First-principles data

At the HSE06 level, interstitial Ti in diamond cubic Si in Fd-3m (charge +1, spin 3/2, about Td symmetry, nucleus: Si with 4 Si at 2.33 to 2.42 Å and 1 Ti at 2.47 Å, 2.47 Å from the atom with the most spin, mean of 4 alike) shows a Voronoi spin population of the atom of 0.051 electrons, an integrated s spin density inside the atomic PAW sphere of -0.003 electrons, a p contribution to the site's PAW-sphere spin magnetisation of -0.011 electrons and an integrated d spin density inside the atomic PAW sphere of 0.015 electrons.